Calculated properties

When In3AlAs4 (space group P-43m) is calculated with DD-r2SCANH with spin-orbit coupling, the calculated energy band gap is 1.03 eV.
We ran linear response in r2SCAN on InBa (space group Cmcm, no. 63) and found that its electron-phonon coupling parameter λ$_{el}$-ph is 0.27.
When Ga$_{3}$Co$_{4}$Ge (space group R3, no. 146) is calculated with r2SCAN+DMFT at 600 K with a fixed double counting, the resistivity change with the assumed scattering rate scaled by 0.1 is 65 %.
We ran r2SCAN+rVV10 on the (21-34) facet of BiNaS$_{2}$ (space group R-3m, no. 166) and found that its surface energy γ is 0.50 J/m².
When the (100) facet of Pd$_{4}$CaP$_{2}$ (space group P4$_{2}$/mnm, no. 136) is calculated with r2SCAN, the vacuum work function is 3.17 eV.
When SmV2O6(IO3) (space group Pbcm) is calculated with HSE06 (remark: 4f levels left out), the calculated minimum direct energy gap is 3.89 eV.
We ran r2SCAN on CuInTeS (space group I212121) and found that its E$_{form}$ is -0.45 eV/atom.
We ran r2SCAN+U on Li4Mn3Ti5O16 (space group P1) (remark: the magnetic order is undecided) and found that its net magnetic moment μ is 0.18 Bohr magnetons per atom.